Calculated properties

Within HSE06 on r2SCAN geometries, a Zn atom (bonded to 4 O; 3.82 Å from the defect) at interstitial H (charge -1; as H on metal; nearest metals In at 1.8 Å, Ga at 3.0 Å, Ga at 3.0 Å, In at 3.0 Å and Zn at 3.1 Å) in underdense amorphous InGaZnO4 of density 4.75 g/cm³ (remark: such values missed their lab check; a learned potential made the glass; usually not the lowest form at this charge; the sign means little, as η is near 1) is found to have a ⁶⁷Zn quadrupole coupling constant (C_Q) of 25.2 MHz.